Computed values

ωB97X-D3(BJ) run on gaseous PMe2(NEtMe), name: (ethylmethylamino)dimethylphosphine finished: P Hirshfeld charge = 0.14 e, Hirshfeld charge per methyl ligand = -0.04 e, Hirshfeld charge of the ethylmethylamido group = -0.06 e
ωB97X-D3(BJ) run on gaseous P(SiMe3)Cl2⁻, doublet, anion of: dichloro(trimethylsilyl)phosphine finished: P Hirshfeld charge = -0.08 e, sum of Hirshfeld atomic charges over the trimethylsilyl ligand = -0.21 e, net charge on each Cl atom from Hirshfeld population analysis = -0.36 e, integrated spin density on the P atom (Hirshfeld partitioning) = 0.70, Hirshfeld spin population on the trimethylsilyl ligand = 0.08, Hirshfeld Nα − Nβ for each Cl atom = 0.11